Computed values

BiTi6S13Cl in R-3; HSE06+D3; calculated VBM–CBM gap 0.36 eV